Calculated properties

MACE-MPA-0 (machine-learned potential) run on ordered Mg0.2Zn0.8O (space group R3m) finished: formation energy from the elements = -1.80 eV/atom
r2SCAN run on stannite copper cadmium germanium selenide, Ru substituting for Cd, on 1 of 4 sublattice sites finished: a-axis lattice constant = 5.766 angstrom, unit-cell parameter c = 10.94 angstrom, average nearest-neighbor distance at the 4-coordinate dopant site = 2.380 angstrom, change in average atomic volume = -1.559 %
PBEsol run on ordered ScTe0.5Se0.5 (space group P6_3/mmc), (11-20) facet, 9.7-Å-thick slab finished: electron work function = 3.29 eV
r2SCAN run on AgGa2Rh2 (space group P4/mbm), (100) facet, 7.1-Å-thick slab finished: mean nearest-neighbour distance = 2.532 angstrom, geometric slab thickness excluding atomic radii = 5.730 angstrom, smallest interatomic separation = 2.465 angstrom
PET-OMat-S (machine-learned potential) run on C2Hf2N3Ti3 (space group Imm2), neutral C vacancy (next to 2 Hf and 4 Ti), supercell size: 50 atoms, reference: pure elements finished: energy of formation = 1.39 eV
LDA run on AlPd2Pt (space group I4/mcm), (101) facet, 4.4-Å-thick slab (remark: doubtful: it includes the strain energy of another functional's geometry) finished: surface energy γ = 2.09 J/m²
HISS+SOC run on Br4CaK2, film, in (100) orientation,, approximately 12 Å thick, indexed in the ordered unit cell, with I on the outermost Br sites finished: electron affinity χ = 1.53 eV
PBEsol run on Ga7Te10 (space group R32), Cu substituting for Te (site 1 of 5), on 1 of 20 sublattice sites finished: calculated widest gap in the density of states around EF = 0.393 eV, calculated occupied-unoccupied gap = 0.000 eV
N12 run on CaPt2AlSi (space group P4/nmm), (100) surface, 12.4 Å film finished: electron work function = 3.65 eV
optB88-vdW run on Y2Ir3Si5 (space group C2/c), Pb substituting for Si (site 1 of 3), 1 in 20 finished: density of states within about 0.4 eV of the Fermi energy = 0.342 states/eV per atom
HSE06 run on Y5Ge3 (space group P63/mcm), Ca substituting for Y (8-fold site), 1 in 20 finished: density of states within about 0.4 eV of the Fermi energy = 0.393 states/eV per atom
HSE06 run on In2IrO6 (space group P4_2/mnm), (001) facet, 14.7-Å-thick slab (remark: doubtful) finished: calculated band gap = 0.72 eV
r2SCAN+D3(BJ) run on β-Cu4Ti, (100) facet, 6.7-Å-thick slab finished: density of states within about 0.4 eV of the Fermi energy = 0.609 states/eV per atom
PBEsol run on Nb4NiP (space group P4/mcc) finished: formation energy from the elements = -0.52 eV/atom
HSE06 run on Al3As6GaIn2 (space group P1), Zn substituting for Al (site 2 of 3), on 1 of 12 sublattice sites finished: calculated widest gap in the density of states around EF = 1.422 eV, calculated occupied-unoccupied gap = 0.000 eV
HSE06 run on Mg2Si (magnesium silicide) (space group P4/nmm), neutral O interstitial, 24-atom host supercell finished: density of states within about 0.4 eV of the Fermi energy = 0.155 states/eV per atom
rVV10 run on HIOPb (space group C2/m), nanosheet, 3 ML finished: cleavage energy Ecl = 0.54 J/m²
PET-OMat-S (machine-learned potential) run on V2Sn (space group I4/mmm) finished: volume per atom = 16.0 Å³/atom
vdW-DF3-opt1 run on Pb4CdTe5, (100) film, about 8 Å thick ({322} on the underlying cubic axes), with Se for the outermost Te finished: ionization energy = 4.77 eV
r2SCAN run on BaLaO6Ti2 (space group P4/mmm), neutral O vacancy (site 2 of 3), 30-atom host supercell finished: average displacement of first-nearest-neighbor atoms away from the defect site = -0.029 angstrom, greatest distance moved by any host atom = 0.126 angstrom
r2SCAN-L run on CoCr (space group Pmma), (001) facet, 12.9-Å-thick slab finished: electron work function = 4.27 eV
PBEsol run on Fe3Si (triiron silicide) (space group Fm-3m), Mo substituting for Fe (next to 8 Fe), on 1 of 24 sublattice sites finished: substitutional energy = 0.30 eV
PBEsol run on ordered Ta0.5Nb0.5As0.5P0.5 (space group P1), neutral P vacancy (site 1 of 2), supercell size: 24 atoms, reference: pure elements finished: energy of formation = 4.75 eV
HSE06 run on Ba2H2Se3TeY2 (space group Fmmm) finished: mass density = 4.931 g cm⁻³, mean nearest-neighbour distance = 2.700 angstrom, a-axis lattice constant = 8.627 angstrom, length of lattice vector b = 11.14 angstrom, unit-cell parameter c = 11.48 angstrom, Se–neighbour distance averaged over the 2 closest atoms = 2.780 angstrom